Calculated properties

BrLa2Mn2 in P6_3/mmc, #194 by DFT (r2SCAN) -> density ρ 5.68 g/cm^3, energy relative to the most stable decomposition products 15 meV/atom, atomisation energy per atom 3.76 eV per atom, total density of states (TDOS) at EF 0.66 per eV per atom
CK2O3 in P-62m, #189 by DFT (r2SCAN) -> density ρ 2.22 g/cm^3, energy relative to the most stable decomposition products 27 meV/atom, atomisation energy per atom 4.86 eV per atom; vs experimental value: CK2O3 (P21/c): density 2.4 g/cm³
MgNiSi2 in Cmcm, #63 by DFT (r2SCAN) -> formation energy per atom -0.27 eV per atom
C2FeO6Rb in R-3, #148 by DFT (r2SCAN) -> largest local moment 3.96 μB, saturation magnetisation μ_0M_s 0.00 T, lowest energy among non-FM spin configurations, referenced to FM -31 meV per magnetic atom
KFe3GeO7 in P3 by DFT (r2SCAN) -> computed VBM–CBM gap 1.17 eV
CeScSi-type GdGeTi by DFT (PBE) -> density ρ 7.12 g/cm^3, energy relative to the most stable decomposition products 8 meV/atom, atomisation energy per atom 4.92 eV per atom, total density of states (TDOS) at EF 0.60 per eV per atom
ScSiTi in P4/nmm, #129 by DFT (r2SCAN) -> formation energy per atom -0.74 eV per atom
La3LiS7Sn in P6_3, #173 by DD-r2SCANH with spin-orbit coupling -> computed VBM–CBM gap 3.46 eV; vs experimental value: band gap 2.4 eV (hexagonal)
Cs2O2Pt in Immm, #71 by DFT (r2SCAN) -> bulk modulus K 60 GPa
Li3P3Y2 in R-3m, #166 by DFT (r2SCAN) -> atomic volume 17.8 A^3/atom
AsLiMg in F-43m, #216 by DFT (PBE) -> density ρ 2.95 g/cm^3, energy relative to the most stable decomposition products -80 meV/atom, atomisation energy per atom 2.78 eV per atom
Cu3MnO9Sr4 in Pm-3n, #223 by DFT (r2SCAN) -> largest local moment 2.71 μB, saturation magnetisation μ_0M_s 0.00 T, lowest energy among non-FM spin configurations, referenced to FM -118 meV per magnetic atom